First-principles data

| crystal | symmetry | functional | result |
|---|---|---|---|
| AlGeTe3 | P-31m | r2SCAN with spin–orbit coupling | spin splitting of the valence band 0.00 meV; valence-band spin-splitting coefficient α 0.00 eV Å; energy separation of the spin-split conduction bands 0.00 meV; spin-splitting parameter α of the conduction band 0.00 eV Å |
| Al2S2ICl | Cm | r2SCAN with spin–orbit coupling | spin splitting of the valence band 3 meV; valence-band spin-splitting coefficient α 0.11 eV Å; energy separation of the spin-split conduction bands 2 meV |
| Bi6TiO8(PO4)2 | C2 | r2SCAN with spin–orbit coupling | spin splitting of the valence band 7 meV; energy separation of the spin-split conduction bands 0.00 meV |
| BaYAuTe3 | Pnma | r2SCAN with spin–orbit coupling | spin splitting of the valence band 0.00 meV; valence-band spin-splitting coefficient α 0.00 eV Å; energy separation of the spin-split conduction bands 0.00 meV; spin-splitting parameter α of the conduction band 0.00 eV Å |
| MgGaAlTe2Se2 | P1 | r2SCAN with spin–orbit coupling | spin splitting of the valence band 14 meV; valence-band spin-splitting coefficient α 0.17 eV Å; energy separation of the spin-split conduction bands 0.00 meV; spin-splitting parameter α of the conduction band 0.15 eV Å |
| Rb6BaCl8 | Fm-3m | r2SCAN with spin–orbit coupling | spin splitting of the valence band 0.00 meV; valence-band spin-splitting coefficient α 0.00 eV Å; energy separation of the spin-split conduction bands 0.00 meV; spin-splitting parameter α of the conduction band 0.00 eV Å |
| Cs3VF8 | P6_3mc | r2SCAN with spin–orbit coupling | spin splitting of the valence band 0.00 meV; energy separation of the spin-split conduction bands 0.00 meV |
| Sr2O(CN2) | R-3m | r2SCAN with spin–orbit coupling | spin splitting of the valence band 0.00 meV; valence-band spin-splitting coefficient α 0.00 eV Å; energy separation of the spin-split conduction bands 0.00 meV; spin-splitting parameter α of the conduction band 0.00 eV Å |
| C7H6CuIN4 | C2 | r2SCAN with spin–orbit coupling | spin splitting of the valence band 11 meV; valence-band spin-splitting coefficient α 0.12 eV Å; energy separation of the spin-split conduction bands 0.00 meV |
| RbPdPaS3 | Cmcm | r2SCAN with spin–orbit coupling | spin splitting of the valence band 0.00 meV; valence-band spin-splitting coefficient α 0.00 eV Å; energy separation of the spin-split conduction bands 0.00 meV; spin-splitting parameter α of the conduction band 0.00 eV Å |
| Cs2MgPo2 | Ibam | r2SCAN with spin–orbit coupling | spin splitting of the valence band 0.00 meV; valence-band spin-splitting coefficient α 0.00 eV Å; energy separation of the spin-split conduction bands 0.00 meV; spin-splitting parameter α of the conduction band 0.00 eV Å |
| Sr3Y2UN6 | C2/m | r2SCAN with spin–orbit coupling | spin splitting of the valence band 0.00 meV; valence-band spin-splitting coefficient α 0.00 eV Å; energy separation of the spin-split conduction bands 0.00 meV; spin-splitting parameter α of the conduction band 0.00 eV Å |
| Ca7H12I2 | P-6 | r2SCAN with spin–orbit coupling | spin splitting of the valence band 18 meV; valence-band spin-splitting coefficient α 0.13 eV Å; energy separation of the spin-split conduction bands 3 meV |
| C9H11NO5 | P21 | r2SCAN with spin–orbit coupling | spin splitting of the valence band 0.00 meV; energy separation of the spin-split conduction bands 0.00 meV |
| SrPTe3 | P2_1/c | r2SCAN with spin–orbit coupling | spin splitting of the valence band 0.00 meV; valence-band spin-splitting coefficient α 0.00 eV Å; energy separation of the spin-split conduction bands 0.00 meV; spin-splitting parameter α of the conduction band 0.00 eV Å |
| Ba2CaB2S6 | C2/m | r2SCAN with spin–orbit coupling | spin splitting of the valence band 0.00 meV; valence-band spin-splitting coefficient α 0.00 eV Å; energy separation of the spin-split conduction bands 0.00 meV; spin-splitting parameter α of the conduction band 0.00 eV Å |
| KCdCl2F | P2_1/m | r2SCAN with spin–orbit coupling | spin splitting of the valence band 0.00 meV; valence-band spin-splitting coefficient α 0.00 eV Å; energy separation of the spin-split conduction bands 0.00 meV; spin-splitting parameter α of the conduction band 0.00 eV Å |
| C16H18Cs2N4O12V2 | P-1 | r2SCAN with spin–orbit coupling | spin splitting of the valence band 0.00 meV; valence-band spin-splitting coefficient α 0.00 eV Å; energy separation of the spin-split conduction bands 0.00 meV; spin-splitting parameter α of the conduction band 0.00 eV Å |
| ZnGe2F6 | C2/c | r2SCAN with spin–orbit coupling | spin splitting of the valence band 0.00 meV; valence-band spin-splitting coefficient α 0.00 eV Å; energy separation of the spin-split conduction bands 0.00 meV; spin-splitting parameter α of the conduction band 0.00 eV Å |
| ordered NaHg0.5Cd0.5Br3 | R3 | r2SCAN with spin–orbit coupling | spin splitting of the valence band 21 meV; energy separation of the spin-split conduction bands 0.00 meV; spin-splitting parameter α of the conduction band 0.06 eV Å |
| Ba3Rh2MoO9 | P6_3/mmc | r2SCAN with spin–orbit coupling | spin splitting of the valence band 0.00 meV; valence-band spin-splitting coefficient α 0.00 eV Å; energy separation of the spin-split conduction bands 0.00 meV; spin-splitting parameter α of the conduction band 0.00 eV Å |
| K2MgMo2O8·2H2O | P-1 | r2SCAN with spin–orbit coupling | spin splitting of the valence band 0.00 meV; valence-band spin-splitting coefficient α 0.00 eV Å; energy separation of the spin-split conduction bands 0.00 meV; spin-splitting parameter α of the conduction band 0.00 eV Å |
| Cs4InAsCl12 | P4/mmm | r2SCAN with spin–orbit coupling | spin splitting of the valence band 0.00 meV; valence-band spin-splitting coefficient α 0.00 eV Å; energy separation of the spin-split conduction bands 0.00 meV; spin-splitting parameter α of the conduction band 0.00 eV Å |
| Sc3SBr7 | P3m1 | r2SCAN with spin–orbit coupling | spin splitting of the valence band 9 meV; valence-band spin-splitting coefficient α 0.14 eV Å; energy separation of the spin-split conduction bands 0.00 meV |
| YH2Br | P-3m1 | r2SCAN with spin–orbit coupling | spin splitting of the valence band 0.00 meV; valence-band spin-splitting coefficient α 0.00 eV Å; energy separation of the spin-split conduction bands 0.00 meV; spin-splitting parameter α of the conduction band 0.00 eV Å |
| RbAgMgS2 | Cmme | r2SCAN with spin–orbit coupling | spin splitting of the valence band 0.00 meV; valence-band spin-splitting coefficient α 0.00 eV Å; energy separation of the spin-split conduction bands 0.00 meV; spin-splitting parameter α of the conduction band 0.00 eV Å |
| CaBi2SnO8 | Cmmm | r2SCAN with spin–orbit coupling | spin splitting of the valence band 0.00 meV; valence-band spin-splitting coefficient α 0.00 eV Å; energy separation of the spin-split conduction bands 0.00 meV; spin-splitting parameter α of the conduction band 0.00 eV Å |
| C16H12N2O5Zn | P21 | r2SCAN with spin–orbit coupling | spin splitting of the valence band 0.00 meV; energy separation of the spin-split conduction bands 0.00 meV |
| C4H12I5N | C2/c | r2SCAN with spin–orbit coupling | spin splitting of the valence band 0.00 meV; valence-band spin-splitting coefficient α 0.00 eV Å; energy separation of the spin-split conduction bands 0.00 meV; spin-splitting parameter α of the conduction band 0.00 eV Å |
| Cs2Ce(AsO4)2 | I41/amd | r2SCAN with spin–orbit coupling | spin splitting of the valence band 0.00 meV; valence-band spin-splitting coefficient α 0.00 eV Å; energy separation of the spin-split conduction bands 0.00 meV; spin-splitting parameter α of the conduction band 0.00 eV Å |
| stillwellite-type BaBAsO5 | - | r2SCAN with spin–orbit coupling | spin splitting of the valence band 0.00 meV; energy separation of the spin-split conduction bands 0.00 meV |
| Sr3Sc2Si3O12 | Ia-3d | r2SCAN with spin–orbit coupling | spin splitting of the valence band 0.00 meV; valence-band spin-splitting coefficient α 0.00 eV Å; energy separation of the spin-split conduction bands 0.00 meV; spin-splitting parameter α of the conduction band 0.00 eV Å |